Calculated properties

[hybrid DFT (HSE06)] ordered Ga₀.₇₅Al₀.₂₅P (No. 215), interstitial silver, ordered alloy (remark: a lower state may be missing; this method missed its lab check): most positive stable charge = 1 e, q_min (lowest stable charge state) = -1 e
[r2SCAN+rVV10] free-standing (112) slab of tetragonal (P42/nmc) Hf₀.₅Zr₀.₅O₂ with 8 cation layers, indexed with a = 3.6 Å, b = 3.6 Å, c = 5.2 Å, alternating Hf/Zr layers, coverage of 1 HCl per 37 Å² surface cell on each side (remark: not checked against measurements; it may have no barrier to the lower form; sensitive to the arrangement of H; only metastable; the k-mesh can miss a band edge): ionization potential (IP) at the face with the higher vacuum level = 8.45 eV, IP (surface with the lower vacuum level) = 8.31 eV, electron affinity (EA) at the higher-vacuum-level face = 4.03 eV, χ (surface with lower E_vac) = 3.89 eV, calculated band gap (counting any surface states) = 4.42 eV
[DFT (r2SCAN)] a-InGaZnO₄ (cooling rate 3 K/ps), Ga atom (neighbours O at 1.84, 1.87 and 1.89 Å; H at 1.52 Å; nearest metal Zn at 2.97 Å; 1.52 Å from the defect) at an O vacancy with one H 3.7 Å away (charge -1; as H on metal; the missing O was bonded to 1 In, 1 Ga and 2 Zn; the metals nearest to the vacant site are Ga at 1.2 Å, Ga at 1.7 Å, Ga at 2.8 Å, Zn at 3.0 Å and In at 3.3 Å) (remark: such values missed their lab check; a learned potential made the glass; it may ionize in a larger cell; metals trap two of the electrons, and in HSE06 such forms are almost never as stable as charge +1): C_Q(⁷¹Ga) = -28.2 MHz, EFG asymmetry parameter η = 0.85
[hybrid DFT (HSE06)] quartz (silica) (No. 154), boron-on-silicon substitution paired with interstitial lithium, charge -1, spin 1/2, about C1 symmetry, nucleus: O with 2 Si at 1.59 to 1.66 Å, 1.66 Å from the atom with the most spin (remark: this charge is never the stable one): l = 1 component of the spin population in the atom's PAW sphere = 0.013 electrons
[rev-vdW-DF2] β-Si3N4(0001) with 6.0 NH2 and 6.0 NH per nm², band of the symmetric Si-N stretch of NH bonded to two Si (mixed with the rock of SiH3 bonded to N; skeletal bend at SiH3 bonded to N; one mode per cell) at the reacting site after the step N-H* + SiH3(NiPr2) → N-SiH3* + HNiPr2, 1.5 nm² cell (remark: the product may have lower forms): avg. bond length (stretching bonds) = 1.729 Å
[optB88-vdW//rev-vdW-DF2] elementary step NH₃* → NH₂* + H* on C₂H₅-covered Ru(0001) with 5.9 preadsorbed C₂H₅ per nm², slab area 1.02 × 10⁻¹⁴ cm² per cell (remark: not checked against measurements): reaction energy for separately adsorbed reactants and products = -0.17 eV
[DFT (r2SCAN)] rutile TiO2 (P42/mnm), Al on Ti's site next to interstitial H, charge 0, atom: Al with 6 O at 1.87 to 1.96 Å, part of the defect: ground-state partial charge on aluminum from Bader analysis = 2.52 e
[r2SCAN ΔSCF on r2SCAN+rVV10 geometries] pristine W(110), O atom (bonded to 2 H, and to W of the surface) of intact adsorbed H2O, areal coverage of 0.88 per square nanometer (remark: its lab check passed, but had no case like this): EB(O 1s) (EF = 0, calibrated to one experimental line) = 533.73 eV
[PBE0-D3(BJ)/SMD//B3LYP-D4] aqueous-phase hydrolysis of the Ge-O linkage by H₃O⁺ in the Ge(OGeH₃)(OH)₂-OGeH₃ cluster representing GeO₂, microsolvated by 3 extra waters, 1 mol/L etchant, associative route (remark: this method missed its lab check; probably too high, as the hydronium must stay beside the bond): free energy of the pre-reaction complex with respect to the isolated reactants at 25 °C = 11.6 kJ/mol, ΔG‡(TS1) vs. separated reactants (Ge–O formation + H transfer, 25 °C) = 39.3 kJ/mol, Gibbs energy change from the separated reactants to the first intermediate (adduct) at 25 °C = 38.7 kJ/mol, Gibbs free energy of the second intermediate (adduct) relative to the separated reactants at 25 °C = 46.1 kJ/mol, G(TS3, Ge-O breaking) − ΣG(isolated reactants) at 25 °C = 45.9 kJ/mol, Gibbs free energy of the product complex relative to the separated reactants at 25 °C = 20.1 kJ/mol
[r2SCAN on HSE06 geometries] zinc-blende SiGe (F-43m), interstitial vanadium (V, which isn't a vacancy), an ordered alloy, charge 0, spin 1/2, about C3v symmetry (remark: the ground state is unsure): summed spin population Σρ(Ge) = 0.10 electrons, summed spin population Σρ(Si) = -0.12 electrons, summed spin population Σρ(V) = 1.02 electrons
[B3LYP-D4/C-PCM] the second transition state in the aqueous cleavage of the Si-N bond of Si(OH)3-NHSiH3 (a cluster model of silicon nitride) by acid hydrolysis with H3O⁺, 4 further explicit waters, etchant at 1 mol/L, associative path; at this point: H transfer: distance between the central Si and the leaving N = 1.964 Å, magnitude of the unstable-mode frequency = 432 1/cm
[LAK on r2SCAN geometries] Ia-3 In₂O₃ with 4.8×10²⁰ Zr atoms/cm³ occupying 1.56% of the In positions, periodic neutral impurity centers of point group 2, first coordination shell of 6 O, pristine r2SCAN lattice vectors, non-SOC calculation (remark: not checked against measurements; another form is close in energy, and other methods may prefer it): VBM shift upon doping, with host-core alignment = -0.023 eV, spectral weight retained by the valence band edge = 96 %, Zr character at the top of the valence band = 0.0 %, host-core-aligned shift of the conduction band minimum (CBM) with doping = 0.026 eV, Bloch character retained by the conduction band edge = 99 %, proportion of the CBM wavefunction residing on Zr = 0.3 %
[hybrid DFT (HSE06)] baddeleyite (zirconia), gallium-on-zirconium substitution paired with a missing oxygen atom, charge +2, spin 1/2, on the O site with 3 Zr at a mean 2.09 Å, about C1 symmetry, nucleus: Zr with 7 O at 2.04 to 2.28 Å, 4.7 Å from the atom with the most spin (remark: the isotropic part is numerically unsure by about 3 MHz; the isotropic part lacks core polarization): a_iso(⁹¹Zr) = -3.01 MHz
[harmonic transition-state theory on r2SCAN+rVV10//rev-vdW-DF2] process Hf(NH)F₃(a) → Hf(HF)NF₂(a) at the Hf/N-terminated HfN(100) surface (remark: the same calculation in rev-vdW-DF2 missed its lab check on barriers; probably too high; no saddle, and the path may rise further): log10(kf/s⁻¹) at 200 °C = -20.2, log10(kf/s⁻¹) at 300 °C = -14.2, log10(kf/s⁻¹) at 400 °C = -10.0
[optB88-vdW//rev-vdW-DF2] the reaction CH3OH* → CH2OH* + H* on Ir(211) precovered with 1.8 CH2CHCH2 per nm², 1.09 nm² cell (remark: not checked against measurements): reaction energy for separately adsorbed reactants and products = -0.69 eV
[one-shot HSE06 on r2SCAN+rVV10 orbitals and geometries] unsupported 8-cation-layer (110) slab cleaved from ferroelectric o-HfO₂ (Pca21), polar c axis, 3 NH substituting for O per face in a 36 Å² surface cell (remark: not checked against measurements; sensitive to the arrangement of H): ΔIP vs. bare film (bulk VBM reference, mean of both surfaces) = -0.03 eV